Calculated properties

compound, symmetry, system, functional, result
ordered Cd0.4Zn0.6O, Cm, -, HSE, V/N 13 Å^3/atom
FeBaSO6, P312, -, GGA-PBEsol, formation energy from the elements -1.7 eV per atom
AgTiHf, P4/nmm, -, GGA-PBEsol, formation energy from the elements -0.1 eV per atom
ordered Hf0.5Zr0.5RhAs, R3m, cell parameters taken from HfZrRh2Sb2, evGW0@r2SCAN, "calculated direct gap E_g,dir 0.471 eV"